- Sr<sub>2</sub>MnZnO<sub>2</sub>SeS in P3m1, #156: DFT (r2SCAN) formation energy from the elements -2.08 eV per atom
- HfZrTaNbSn<sub>2</sub> in Ama2, #40: r2SCAN+SOC formation energy from the elements -0.38 eV per atom
- AuCuIn<sub>2</sub>Sn<sub>4</sub> in P3m1, #156: PET-MAD-S 1.6 (machine-learned potential) formation energy from the elements 0.02 eV per atom
- Mg<sub>2</sub>ZrTiPd<sub>4</sub>Bi<sub>4</sub> in I-4, #82: DFT (r2SCAN) formation energy from the elements -0.55 eV per atom
- LaCr2SiGeC in P4mm: DFT (r2SCAN) formation energy from the elements -0.42 eV per atom
- La<sub>3</sub>Y<sub>2</sub>ScO<sub>9</sub> in P3m1, #156: DFT-PBEsol formation energy from the elements -3.50 eV per atom
- SrPdCoAl5 in Imm2: PET-OMat-S (machine-learned potential) formation energy from the elements -0.49 eV per atom
- CsI4MgRb in Cmcm: r2SCAN+rVV10 (remark: doubtful: it includes the strain energy of another functional's geometry) formation energy from the elements -1.73 eV per atom
- In7GaP2As6 in Pmm2: PET-OMat-S (machine-learned potential) formation energy from the elements -0.24 eV per atom
- Ta2VRu3 in P63/mmc: MACE-MPA-0 (machine-learned potential) formation energy from the elements -0.25 eV per atom
- AgBGeO<sub>4</sub> in I-4, #82: DFT (r2SCAN) formation energy from the elements -1.72 eV per atom
- TaNb<sub>3</sub>Pd<sub>2</sub>Si<sub>4</sub> in Cm, #8: r2SCAN+rVV10 (remark: doubtful: it includes the strain energy of another functional's geometry) formation energy from the elements -0.69 eV per atom
- NiMoH<sub>6</sub> in R-3m, #166: DFT-PBEsol formation energy from the elements 0.24 eV per atom
- MgPb<sub>2</sub>ZnTe<sub>4</sub> in R3m, #160: DFT (r2SCAN) (remark: doubtful: it includes the strain energy of another functional's geometry) formation energy from the elements -0.52 eV per atom
- Pt<sub>10</sub>GaPb in Pmmm, #47: PET-MAD-S 1.6 (machine-learned potential) formation energy from the elements -0.18 eV per atom
- CaCrS<sub>2</sub> in P4/nmm, #129: DFT-PBEsol formation energy from the elements -1.12 eV per atom